Calculated properties

compound  symmetry  case  functional  remark  result
C  Fd-3m  Ir on C's site, charge 0, spin 1/2, about C3v symmetry, nucleus: C with 3 C at 1.49 to 1.52 Å and 1 Ir at 1.84 Å, 1.84 Å from the atom with the most spin, mean of 3 alike  DFT-HSE06  -  isotropic HFCC for ¹³C -1.06 MHz; dipolar part of the ¹³C hyperfine interaction, (A∥ − A_iso)/2 3.17 MHz; spin density integrated over the atom's Voronoi cell 0.036 electrons; atomic p spin population ρ_p (PAW sphere) 0.011 electrons
zircon-type hafnium silicate  -  missing O atom next to a Si antisite on the Hf site (v_O–Si_Hf), charge +1, spin 1/2, about Cs symmetry, nucleus: O with 1 Si at 1.62 Å and 2 Hf at 2.12 to 2.28 Å, 1.62 Å from the atom with the most spin, mean of 2 alike  DFT-HSE06  this charge is never the stable one  atomic p spin population ρ_p (PAW sphere) 0.043 electrons
free-standing (001) slab of antipolar orthorhombic (Pbca) Hf0.5Zr0.5O2 with 6 cation layers  -  clean slab, Hf and Zr on alternating planes, indexed to a 10.0 × 5.2 × 5.1 Å bulk cell  one-shot HSE06 on r²SCAN+rVV10 orbitals and geometries  not checked against measurements; it may have no barrier to the lower form; only metastable  surface energy per unit area (mean of both faces) 1.75 J/m²; energy above the bulk monoclinic (P21/c) polymorph 532.1 meV per cation
silicon (Si)  -  substitutional Te atom next to a substitutional Ga atom (Te_Si–Ga_Si), charge 0, spin 1/2, about C3v symmetry, nucleus: Ga with 3 Si at 2.37 Å and 1 Te at 2.72 Å, part of the defect, 4.32 Å from the atom with the most spin  PBEsol on HSE06 geometries  the cell is far too small for this state; sensitive to the k-mesh  spin density integrated over the atom's Voronoi cell 0.017 electrons
reaction SiN(C(CH3)(NCH(CH3)2))(CH(CH3)2)* → iPr-amd* + Si* on Ni/Si-terminated NiSi(010) (axes b < a < c)  -  iPr-amd: N,N'-diisopropylacetamidinate  harmonic transition-state theory on optB88-vdW//rev-vdW-DF2  the same calculation in rev-vdW-DF2 missed its lab check on barriers; the surface itself rearranges  log₁₀ of the forward rate constant k_f (s⁻¹) at 200 °C 6.1; log₁₀ of the forward rate constant k_f (s⁻¹) at 300 °C 7.2; log₁₀ of the forward rate constant k_f (s⁻¹) at 400 °C 7.9; log10 of the reverse rate constant in s⁻¹ at 300 °C, per site at unit coverages 4.5
Al(CH3)2Cl* → Al(CH3)2* + Cl* on Al/Ir-terminated IrAl(110) with 7.8 Cl per nm² already adsorbed  -  cell cross-section 1.02 nm^2  optB88-vdW//rev-vdW-DF2  the same calculation in rev-vdW-DF2 missed its lab check on clean surfaces' barriers; the layer rearranges into a higher form than its reference, and a lower one may exist; no saddle was found on the path  energy of the highest point on the proposed path relative to the gas-phase reactant 2.18 eV
adsorbate-free β-Ga2O3(010)  -  O atom (bonded to C, and to Ga of the surface; O-C 1.25 Å, O-surface Ga 1.98 Å) of intact adsorbed Mo(CO)6, coverage 0.73 × 10¹⁴ cm⁻²  PBEsol ΔSCF on r²SCAN+rVV10 geometries  not checked against measurements; the surface is metastable, as it has a lower form  ΔE_B(O 1s) vs. O bonded to C in gas-phase molybdenum hexacarbonyl -1.63 eV
silicon carbide (SiC)  P63mc  P_Si at an a-type edge threading dislocation, 4H polytype, b = 1/3⟨11-20⟩, line direction [0001], slip plane (1-100), lowest-energy core found, defect spacing 10.1 Å along the line  dielectric-dependent r²SCAN hybrid on r²SCAN geometries  the same calculation in r2SCAN missed its lab check in Si; may not be converged with the cell's size; a better reconstructed core would probably bind less  defect–dislocation interaction energy at E_F = E_g/2 above the VBM, attraction counted as positive, charge 0 at the core and +1 in bulk 1.27 eV
ruthenium monosilicide (RuSi)  Pm-3m  Ti diffusion by exchange with a vacancy, Si-site species + V_Si pair, chemical-potential range cut off by elemental precipitation or spontaneous vacancies, stability against other compounds not imposed  optB86b-vdW on r²SCAN geometries  the same calculation in r2SCAN missed its lab check; diffusion in real samples may be far faster  Q with thermal equilibrium vacancies (Ru-rich limit) 3.56 eV; Q with thermal equilibrium vacancies (Si-rich limit) 4.16 eV
indium phosphide (InP)  -  Si replacing In next to Mg replacing In (Si_In–Mg_In), charge 0, Cs symmetry, local vibrational mode: the highest of 12 found about its light atoms, mainly a stretch of P-Si  HSE06 at r²SCAN's lattice  further local modes may be missing  harmonic mode frequency ω (64-site supercell, Brillouin zone sampled at one point) 435 1/cm
amorphous In-Ga oxide (In:Ga = 1:1)  -  O atom (bonded to 2 In and 1 Ga at 1.91 to 2.19 Å), defect-free, quenched sample 6  r²SCAN with semicore states  such values missed their lab check; a learned potential made the glass  ¹⁷O quadrupolar coupling constant C_Q 3.29 MHz
substitutional nitrogen (N_O) near the interface in an amorphous HfO2-on-In3GaZn2O8 stack, both layers amorphous  -  2.6 angstroms inside the In3GaZn2O8 (amorphous) from interface 1  HISS  one site in one model; shallow levels aren't counted; includes a wider rearrangement of the stack; a more oxidized form may be more stable; its depth differs with its charge  lowest-formation-energy charge state with the Fermi level at the valence band edge of amorphous In3GaZn2O8 5 e; stable charge state at the CBM of amorphous In3GaZn2O8 -1 e
interstitial H near the interface of pseudomorphic Ge on Si(001)  -  interface 1, 5.8 Å deep in Ge, 2 bonded Ge neighbours when charged +1, 1 when charged -1  DFT-r2SCAN  one site in one model; one charge is only metastable; the same calculation in HSE06 missed its lab check  E_t − E_v (+1/-1), Ge -0.18 eV
bare Co(0001)  -  surface Co atom (bonded to 9 Co, and to S of the adsorbate; 0.1 Å above the adsorbate-free surface's top heavy atom; one of 3 alike) beside reacted COS (split into CO (on Co) and S (on Co)), coverage 1.19 per nm²  r²SCAN+rVV10  other products may be lower  smallest bonded Co–Co distance 2.42 Å; d_max(Co–Co) 2.55 Å; surface–adsorbate Co–S bond length 2.18 Å
sphalerite-type GaN with Li and P occupying 12.5% and 12.5% of the cation sublattice, respectively  -  cell and ions relaxed to zero stress, single Ga36Li6P6N48 SQS cell  DFT-PBEsol  not checked against measurements  a-axis length 4.443 Å
amorphous In-Ga-O with In:Ga = 1:5  -  O atom (neighbours Ga at 1.80 Å (which has 4 O), Ga at 1.86 Å (5 O), In at 2.14 Å (4 O); 3.3 Å from the defect) at an O vacancy with one H 2.8 Å away (charge 0; as H on metal; the missing O was bonded to 1 In and 2 Ga; the metals nearest to the vacant site are Ga at 2.1 Å, In at 2.2 Å, Ga at 2.6 Å, In at 2.8 Å and Ga at 3.2 Å)  HSE06 on r²SCAN geometries  a learned potential made the glass; this form is never the stable one in HSE06  integrated s spin density within the atom's PAW sphere 0.013 electrons; p-electron spin moment of the atom within its PAW sphere 0.065 electrons